Calculated properties

Compound; System; Method; Remark; Infrared intensity (per cell, field normal to the surface) [km/mol]
α-cristobalite SiO2(101) surface with 4.9 single silanol groups per nm²; band of the free N-H stretch of hydrogen-bonded NH2 bonded to Mo (one mode per cell) at the reacting site after the step O-MoOCl3* + NH3 → O-MoOCl2(NH2)* + HCl (earlier: MoOCl4 binds at O-H and loses Cl as HCl), lateral cell size 1.6 nm²; r2SCAN+rVV10; "not checked against measurements; the product may have lower forms"; 24
β-phase Si3N4 (0001) surface with areal densities of 6.0 NH2/nm² and 6.0 NH/nm²; band of the antisymmetric N-H stretch of weakly hydrogen-bonded NH2 bonded to Si (one mode per cell) at the reacting site before the step N-HfCl(NH2)2* + NH3 → N-Hf(NH2)3* + HCl (earlier: HfCl4 binds at N-H and loses Cl as HCl, then NH3 replaces the grafted group's Cl with NH2, releasing HCl (twice)), lateral cell size 1.5 nm²; PBEsol; not checked against measurements; 6.7
H-terminated Si(110) (apart from the reaction site); band of the Si-H stretch of SiH bonded to Ge and two Si (one mode per cell) beside the reacting site before the step SiHCl3(g) → SiHCl2* + Cl* (at two bonded surface atoms (bare Ge and bare Ge)), lateral cell size 1.3 nm²; r2SCAN+rVV10; not checked against measurements; 11